Compound	Symmetry	Case	Functional	Remark	Result	experimental value
CaB3C3	P-62m	-	r2SCAN+rVV10	-	net magnetization 0.0 μB/atom	-
Rb2CuTaS4	Fddd	temperature: 300, bands: hse06, carriers: holes, doping: 19	AMSET (r2SCAN's bands fitted to HSE06's, with spin-orbit coupling)	-	Seebeck coefficient calculated with AMSET at 300 K and a hole concentration of 10¹⁹ cm⁻³ 417 μV/K	-
CsN3S3	R3m	-	r2SCAN meta-GGA	-	calculated bandgap energy 2.3 eV	-
HfSeS	P3m1	temperature: 600, doping: 21	r2SCAN's bands with HSE06's correction to the gap (with spin-orbit coupling)	-	calculated band gap with SOC (negative for band overlap) 1.30 eV	-
rhombohedral dichromium trisulfide	-	-	r2SCAN+rVV10	-	conduction-band density of states effective mass 1.17 m₀; effective electron mass mn* in the direction of lowest mass 0.60 m₀; electron effective mass in the heaviest direction 1.63 m₀; energy separation to the next conduction band at the CBM 0.00 eV; hole density-of-states effective mass 1.09 m₀; smallest principal effective mass of holes 1.00 m₀	-
Li2Pd7Ge3	Pbam	-	a learned potential, on a structure that the potential relaxed and DFT didn't	-	mean atomic volume of the structure optimised with a machine-learned potential and not with DFT 14.97 A^3/atom; energy of formation ΔEf from a machine-learned interatomic potential at the geometry optimized with that potential rather than DFT -0.380 eV per atom; MLP-predicted formation energy with respect to competing phases for a structure relaxed by the MLP only, without DFT 234 meV/atom	-
LuPd2Si2	I4/mmm	-	r2SCAN meta-GGA	-	ρph(300 K) along the best-conducting direction (r2SCAN) 9.47 micro-ohm cm; resistivity anisotropy ρ_max/ρ_min (r2SCAN) 2.38; Ziman resistivity ρe-ph at T = 77 K (r²SCAN) 2.64 micro-ohm cm; r2SCAN phonon-limited TCR at 300 K 0.37 % per K; Drude relaxation time at 300 K 10.0 fs; r2SCAN plasma frequency 5.63 eV	-
GdFeO3-type barium zirconium sulfide	-	-	r2SCAN+rVV10, averaged at 300 K	-	avg. mh* 1.68 m₀	-
SiAsCl	Pmn21	-	rev-vdW-DF2	-	volumetric mass density 3.16 g/cm^3; E_compound − E_competing phases 60 meV/atom	-
calcium chloride	R-3m	-	r2SCAN+rVV10	-	net magnetization 0.0 μB/atom	-
CaAu5	P6/mmm	wavelength: 633, thickness: 10	PBEsol, from the optical spectrum	-	Drude plasma frequency 6.03 eV	-
TlCuThTe3	Cmcm	-	DFT (PBEsol)	-	volumetric mass density 7.94 g/cm^3	-
IrPS	P213	-	r2SCAN meta-GGA	-	net magnetization 0.0 μB/atom	-
HfZrSbI2	P3m1	-	r2SCAN+rVV10	-	net magnetization 0.0 μB/atom	-
TeO3	Fd-3m	-	r2SCAN meta-GGA	-	electron effective mass m* 0.29 m₀	-
CsInSiF6	P3m1	-	r2SCAN+rVV10	-	calculated bandgap energy 4.6 eV	-
AlPBr5Cl3	R3	-	r2SCAN+D4	-	volumetric mass density 2.74 g/cm^3; E_compound − E_competing phases 33 meV/atom	-
NbOs3	P63/mmc	-	r2SCAN meta-GGA	-	mean atomic volume 15 A^3/atom	-
Na2MgSiO4	Pc	-	r2SCAN meta-GGA	-	r2SCAN electronic dielectric constant 2.41	-
NiAs-type nickel bismuthide	-	-	r2SCAN+rVV10	-	volumetric mass density 11.73 g/cm^3; E_compound − E_competing phases 4 meV/atom; energy of cohesion 3.73 eV per atom; DOS at the Fermi level 0.62 per eV per atom	-
NaScTe2	I41/amd	-	r2SCAN meta-GGA	-	static dielectric constant ε0 33	-
CsMn4As3	P4/mmm	-	r2SCAN+rVV10	-	conduction-band density of states effective mass 2.10 m₀; effective electron mass mn* in the direction of lowest mass 1.10 m₀; electron effective mass in the heaviest direction 2.22 m₀; energy separation to the next conduction band at the CBM 0.81 eV; hole density-of-states effective mass 2.67 m₀; smallest principal effective mass of holes 0.60 m₀	-
Li10Sc3TeBr17	P1	-	r2SCAN meta-GGA	without LO-TO splitting	highest Γ-point phonon frequency 329 cm⁻¹	-
bismuth(III) arsenate	I41/amd	-	r2SCAN meta-GGA	-	E_f -1.4 eV per atom	BiAsO4 (phase not stated): formation enthalpy -795.21 kJ/mol (298.15 K)
Na2PdAs2	Cmcm	-	r2SCAN meta-GGA	-	E_f -0.5 eV per atom	-
BeAl2Te4	I-4	-	r2SCAN+rVV10	-	static dielectric constant ε0 9	-
Rb2Ba2CeO5	C2	-	r2SCAN meta-GGA	-	volumetric mass density 5.45 g/cm^3; E_compound − E_competing phases 33 meV/atom; energy of cohesion 4.99 eV per atom	-
CsIr2As2	I4/mmm	-	DFT (PBEsol)	-	mean atomic volume 23 A^3/atom	-
Mo4Ni3Al5B4	I-4m2	-	r2SCAN meta-GGA	-	bulk modulus B 216 GPa	-
CsAgO2	Cmcm	-	r2SCAN+rVV10	-	calculated Kane energy EP of the lowest direct interband transition 0.00 eV	-
Na3H(OH)2	Cm	-	r2SCAN meta-GGA	-	E_compound − E_competing phases 27 meV/atom	-
HfGeTe	P4/nmm	-	r2SCAN meta-GGA	-	ρph(300 K) along the best-conducting direction (r2SCAN) 19.87 micro-ohm cm; resistivity anisotropy ρ_max/ρ_min (r2SCAN) 5.67; Ziman resistivity ρe-ph at T = 77 K (r²SCAN) 4.38 micro-ohm cm; r2SCAN phonon-limited TCR at 300 K 0.359 % per K; Drude relaxation time at 300 K (r2SCAN) 22.8 fs; r2SCAN plasma frequency 2.80 eV	-